DFT results

VNi7 (P-6m2) (on the lattice of HfNi7) was studied in r2SCAN (remark: doubtful: the average over energy may be far from the value at the Fermi level itself, and can even change the other way), where its near-Fermi-level density of states (DOS, window half-width ≈ 0.2 eV) equals 1.432 states/eV per atom. Within r2SCAN, Ir2Ni (P-3m1) (under biaxial strain of +1.5% in the (11-20) plane, other dimensions fixed) is found to have a near-Fermi-level density of states (DOS, window half-width ≈ 0.2 eV) of 1.237 states/eV per atom, an average vF of 4.093 10⁵ m/s, a strain energy per atom of 13.75 meV per atom and a mean in-plane stress σ∥ (positive = tensile) of 10.60 GPa. Within BEEF-vdW, Zr4PtCu (I422) (+1% isotropic strain within the (100) plane) is found to have a near-Fermi-level density of states (DOS, window half-width ≈ 0.2 eV) of 1.121 states/eV per atom, a strain energy per atom of 1.438 meV per atom and a mean in-plane stress σ∥ (positive = tensile) of 1.208 GPa. HfAl4C5 (R-3m) (with the lattice vectors of HfTi4C5) was studied in r2SCAN, where its near-Fermi-level density of states (DOS, window half-width ≈ 0.2 eV) equals 0.482 states/eV per atom. Within r2SCAN, CaZnGa3 (I-4m2) is found to have a near-Fermi-level density of states (DOS, window half-width ≈ 0.2 eV) of 0.193 states/eV per atom, a GH of 41.09 GPa, a VRH Young's modulus of 101.8 GPa, an elastic tensor component C11 of 109.7 GPa, an elastic tensor component C12 of 38.71 GPa and an elastic tensor component C13 of 34.76 GPa. Within HSE06, WMo2Te6 (C2/m) (under biaxial strain of +2.4% in the (001) plane, other dimensions fixed) (remark: doubtful: the average over energy may be far from the value at the Fermi level itself, and can even change the other way) is found to have a near-Fermi-level density of states (DOS, window half-width ≈ 0.2 eV) of 0.472 states/eV per atom. Within PBEsol+SOC, RuPt3 (Pm-3m) is found to have a near-Fermi-level density of states (DOS, window half-width ≈ 0.2 eV) of 1.538 states/eV per atom. TaSSe (R3m) was studied in LDA, where its near-Fermi-level density of states (DOS, window half-width ≈ 0.2 eV) equals 0.784 states/eV per atom and its average vF equals 2.650 10⁵ m/s. SrBaNb2O6 (P4/mmm) was studied in LDA, where its near-Fermi-level density of states (DOS, window half-width ≈ 0.2 eV) equals 0.258 states/eV per atom. Within r2SCAN, PdIn5 (P4/mmm) is found to have a near-Fermi-level density of states (DOS, window half-width ≈ 0.2 eV) of 0.363 states/eV per atom. Pd2AgGe (P4/mmm) (with the lattice vectors of Pd2AgSn) was studied in optPBE-vdW (remark: doubtful: it relaxed to a cell whose proportions differ from the given one's by over 8%), where its near-Fermi-level density of states (DOS, window half-width ≈ 0.2 eV) equals 0.604 states/eV per atom and its average vF equals 4.096 10⁵ m/s. MgY2Ni4Si3 (P-4m2) (+1% biaxial strain in the (110) plane) was studied in rMGGAC (remark: doubtful: the run may have ended in a false, metastable or unconverged electronic or spin state), where its near-Fermi-level density of states (DOS, window half-width ≈ 0.2 eV) equals 0.601 states/eV per atom. CaScAu2Ge2 (P-3m1) was studied in HSE06, where its near-Fermi-level density of states (DOS, window half-width ≈ 0.2 eV) equals 0.349 states/eV per atom. Ba2Au3 (R-3m) was studied in vdW-DF, where its near-Fermi-level density of states (DOS, window half-width ≈ 0.2 eV) equals 0.490 states/eV per atom. MgVBr6 (R-3) was studied in PBEsol, where its near-Fermi-level density of states (DOS, window half-width ≈ 0.2 eV) equals 0.615 states/eV per atom, its spin polarization near the Fermi level equals 99.99 % and its largest on-site spin moment equals 1.205 Bohr magnetons. perovskite-type Mn4C was studied in PBEsol (remark: doubtful), where its near-Fermi-level density of states (DOS, window half-width ≈ 0.2 eV) equals 0.797 states/eV per atom, its spin polarization near the Fermi level equals 47.18 %, its GH equals 164.5 GPa, its VRH Young's modulus equals 397.4 GPa, its elastic tensor component C11 equals 536.8 GPa and its elastic tensor component C12 equals 72.26 GPa. rock-salt InP (Fm-3m) (-0.5% biaxial strain in the (001) plane) was studied in r2SCAN-L, where its near-Fermi-level density of states (DOS, window half-width ≈ 0.2 eV) equals 0.538 states/eV per atom, its average vF equals 6.524 10⁵ m/s, its strain energy per atom equals 0.548 meV per atom and its mean in-plane stress σ∥ (positive = tensile) equals -0.859 GPa. PtBi (P6_3/mmc) (with the lattice vectors of PtSb) was studied in HISS+SOC, where its near-Fermi-level density of states (DOS, window half-width ≈ 0.2 eV) equals 0.342 states/eV per atom. FeCoPtNi (Pmmm) was studied in LDA, where its near-Fermi-level density of states (DOS, window half-width ≈ 0.2 eV) equals 0.820 states/eV per atom, its average vF equals 3.421 10⁵ m/s, its spin polarization near the Fermi level equals -32.12 % and its largest on-site spin moment equals 2.739 Bohr magnetons. Within WC, Mo3Ni5 (Pmm2) is found to have a near-Fermi-level density of states (DOS, window half-width ≈ 0.2 eV) of 1.176 states/eV per atom. NiAgPd2Al2 (P3m1) was studied in PBEsol+SOC, where its near-Fermi-level density of states (DOS, window half-width ≈ 0.2 eV) equals 0.430 states/eV per atom. BaMg2Au2 (I4/mmm) (-0.75% axial strain in the [001] direction) was studied in PBEsol, where its near-Fermi-level density of states (DOS, window half-width ≈ 0.2 eV) equals 0.488 states/eV per atom, its strain energy per atom equals 0.213 meV per atom and its uniaxial normal stress (compression negative) equals -0.332 GPa. AuAg2In2 (I4mm) was studied in rMS-RPBEl (remark: doubtful: the k-mesh, or the interpolation on it, may be too coarse), where its near-Fermi-level density of states (DOS, window half-width ≈ 0.2 eV) equals 0.264 states/eV per atom. BaAu (Pnma) (-0.75% axial strain in the [010] direction) was studied in LDA, where its near-Fermi-level density of states (DOS, window half-width ≈ 0.2 eV) equals 0.624 states/eV per atom, its strain energy per atom equals 0.236 meV per atom and its uniaxial normal stress (compression negative) equals -0.284 GPa. Within HSE06, Ru3Cu2 (R-3m) is found to have a near-Fermi-level density of states (DOS, window half-width ≈ 0.2 eV) of 0.831 states/eV per atom. Hf3B4 (Immm) (at 10 GPa) was studied in r2SCAN+SOC, where its near-Fermi-level density of states (DOS, window half-width ≈ 0.2 eV) equals 0.325 states/eV per atom. Ca6AlGaO2 (Fm-3m) was studied in PBEsol, where its near-Fermi-level density of states (DOS, window half-width ≈ 0.2 eV) equals 0.738 states/eV per atom. Zr2BN (Cmcm) was studied in MS1, where its near-Fermi-level density of states (DOS, window half-width ≈ 0.2 eV) equals 0.282 states/eV per atom. Within HISS, orthorhombic Ti3Sn (at 12 GPa) is found to have a near-Fermi-level density of states (DOS, window half-width ≈ 0.2 eV) of 0.531 states/eV per atom. Within r2SCAN, Pd7Sn3 (C2/m) (+3% isotropic strain within the (001) plane) is found to have a near-Fermi-level density of states (DOS, window half-width ≈ 0.2 eV) of 0.399 states/eV per atom, a strain energy per atom of 14.01 meV per atom and a mean in-plane stress σ∥ (positive = tensile) of 3.849 GPa. LaCdIn5 (P4/mmm) was studied in WC (remark: doubtful), where its near-Fermi-level density of states (DOS, window half-width ≈ 0.2 eV) equals 0.383 states/eV per atom. Au7Zn2 (P-31m) (with the lattice vectors of Au7Ni2) was studied in HSE06, where its near-Fermi-level density of states (DOS, window half-width ≈ 0.2 eV) equals 0.252 states/eV per atom.